Computed values

At the HSE06 hybrid DFT level, a Si dangling bond with mixed back-bonding (two C, one N) near nitrided-SiO2-covered 4H-SiC(11-20) (0.6 Å into the 4H-SiC from interface 1, total charge 0, reaction: Si-H + HCl → Si-Cl + H2) (remark: one path at one site in one model; not checked against measurements) shows a forward barrier of 0.71 eV, a reverse barrier of 1.68 eV and a reaction energy (final less initial state) of -0.98 eV.
At the LC-ωPBE level, a dangling bond of N3≡Ga• type near the GaN(1-100)/Si3N4 interface (0.7 Å into the GaN from interface 1, total charge 0, reaction: Ga• + H2 → Ga-H + H) (remark: one path at one site in one model; a doubtful saddle; no saddle lies above both ends; not checked against measurements) shows a forward barrier of 0.98 eV.
At the HISS level, an O vacancy near the interface of amorphous SiO2 on amorphous InGaZnO4 (model 2) (1.8 Å into the amorphous SiO2 from interface 1, total charge 0, reaction: Si-Si + a free H atom → Si• + H-Si, or a bridge of H) (remark: one path at one site in one model; may include a change elsewhere in the stack; not checked against measurements) shows a forward barrier of 0.06 eV, a reverse barrier of 2.70 eV and a reaction energy (final less initial state) of -2.64 eV.
At the RPBE level, a Si dangling bond (backed by three Si, a centre of the Pb family) near the interface of SiO2 on (110)-oriented Si (0.7 Å into the Si from interface 2, total charge 0, reaction: Si• + HF → Si-F + H) (remark: one path at one site in one model; the released atom ends up bonded, not free; an end point may not be fully relaxed; more than one step, with one saddle converged; the path dips below its start; not checked against measurements) shows a forward barrier of 0.60 eV.
At the HISS level, a Si dangling bond (backed by two Si and one Ge, a model of the Pb1 centre) near the interface of SiO2/Si0.75Ge0.25(001) strained to Si (1.0 Å into the Si0.75Ge0.25 from interface 1, total charge 0, reaction: Si• + HCl → Si-Cl + H) (remark: one path at one site in one model; a route with other bond changes is lower; not checked against measurements) shows a forward barrier of 1.74 eV and a reverse barrier of 0.51 eV.
According to HSE06 hybrid DFT, Si dangling bond with two Si and one O back bonds near the interface of Si(001) with a HfO2/SiO2 stack (0.5 Å into the Si from interface 4, the lower (001) face of Si against SiO2, total charge 0, reaction: Si-H → bare Si + H in a nearby bond) (remark: one path at one site in one model; the bonds that change differ from those named; this method missed its lab check) has a forward barrier of 2.85 eV, a reverse barrier of 0.96 eV and a reaction energy (final less initial state) of 1.90 eV.